## C8H10INO (P-1, No. 2)
SevenNet-0+D3(BJ) (machine-learned potential) results
shear modulus (Hill average): 6.66 GPa
Young's modulus (Hill average): 17.29 GPa
Poisson's ratio (Hill average): 0.298

## YScTe4 (yttrium scandium telluride) (C2/m, No. 12)
r2SCAN results
volume: 29 Å³ per atom